HgInTeI (space group P3m1) / optB88-vdW / formation energy -0.5 eV per atom
Cd3Zn4SSe6 (space group Cm), +0.75% uniaxial strain along [010] / r²SCAN / electron effective mass m* 0.12 m0
ordered Ba₀.₂₅Sr₀.₂₅Ca₀.₅S₂ (space group P422) / GGA-PBEsol (remark: without LO-TO splitting) / highest optical phonon frequency at Γ 470 cm⁻¹
La₄SbP₂Se (space group P2/m) / DFT-LDA / mean atomic volume 28 Å3/atom
Fe₂PdB₂ (space group P4/mbm) / r²SCAN (remark: doubtful) / formation energy -0.1 eV per atom
Hf₂NiCu₃AlGa (space group P3m1), +2.25% (0001) biaxial strain / vdW-DF-C09 / electronic DOS in a window of about ±0.4 eV centered on the Fermi energy 0.423 states/eV per atom
PaAsTe (space group P4/nmm) / r²SCAN / mean atomic volume 26 Å3/atom
Sr₂TaNO₃ (space group Immm) / PET-MAD-S 1.6 (machine-learned potential) / mean atomic volume 15 Å3/atom
Ni₃AgIn₄ (space group Im3̄m) / PET-OMAD-S (machine-learned potential) / mean atomic volume 16 Å3/atom
Pt₂Ni₃Sn₄ (space group P3m1) / GGA-PBEsol / computed E_gap 0.0 eV
beta-SnS (space group Cmcm) / r2SCAN+rVV10 / lattice constant a 4.066 Å / b-axis length 11.56 Å / lattice parameter c 4.066 Å / D_calc 5.238 g/cm3 / mean nearest-neighbour distance 2.575 Å / shortest center-to-vertex distance in the Sn coordination polyhedron 2.575 Å [lab value: SnS (Pnma): density 5.08 g/cm³ (288 to 298 K)]
CoIn₂Ni₉ (space group P4/mmm) / GGA-PBEsol / electronic DOS in a window of about ±0.4 eV centered on the Fermi energy 1.154 states/eV per atom / spin polarization near EF -41.92 % / largest on-site spin moment 1.825 μB
Cu₁₂Zn₃Sn (space group P4/mmm), fixed Ag₁₂Zn₃Sn cell / GGA-PBEsol / computed E_gap 0.0 eV
La₄SnAsTe₂ (space group P2/m) / HSE / electronic DOS in a window of about ±0.2 eV centered on the Fermi energy 0.294 states/eV per atom
Pt₂RhCo₄Ni (space group P4/mmm) / GGA-PBEsol / bulk modulus B 242 GPa
SnCdSSe (space group Pmmn) / PET-OMat-S (machine-learned potential) / formation energy -0.5 eV per atom
Pt₃Fe₂Ni₂ (space group Imm2), at 15 GPa / HSE / electronic DOS in a window of about ±0.2 eV centered on the Fermi energy 0.371 states/eV per atom / spin polarization near EF -38.78 % / largest on-site spin moment 3.293 μB
Cs2UO2I4 (space group C2/m) / GGA-PBEsol / modulus of rigidity (Hill average) 3.09 GPa / Young's modulus E in the Hill approximation 8.27 GPa / transverse acoustic velocity vT in polycrystalline form 0.785 km/s / Debye temperature from elastic constants 77.76 K
VRu₃O₈ (space group C2/m), at 5 GPa / r²SCAN / electronic DOS in a window of about ±0.4 eV centered on the Fermi energy 0.580 states/eV per atom
Al3Sb2As (space group Cmcm), -2.4% uniaxial strain along [001] / GGA-PBEsol / electronic DOS in a window of about ±0.4 eV centered on the Fermi energy 0.325 states/eV per atom / elastic strain energy 2.953 meV atom⁻¹ / stress along the uniaxial loading direction (positive for tension) -2.001 GPa
SrPdIn3Ga (space group Cm) / r²SCAN / shortest center-to-vertex distance in the Pd coordination polyhedron 2.526 Å / maximum distance from Pd to its first-shell neighbors 2.831 Å
Mg₆GeO₈ (space group Fm3̄m), -0.8% (001) biaxial strain / r²SCAN (remark: doubtful) / hole eff. mass (directional harmonic avg.) 1.550 m0
Co₄Ni₄N (space group I4/mmm), uniaxial strain ∥ [001]: +3.6%, transverse dimensions constant / HSE / electronic DOS in a window of about ±0.2 eV centered on the Fermi energy 0.341 states/eV per atom / spin polarization near EF -47.28 % / largest on-site spin moment 2.161 μB
VAu3 (space group Pm-3m), on the lattice of VRh3 / PBEsol+SOC / electronic DOS in a window of about ±0.2 eV centered on the Fermi energy 0.860 states/eV per atom / largest on-site spin moment 2.360 μB / maximum absolute m_orb over all atomic sites 0.060 μB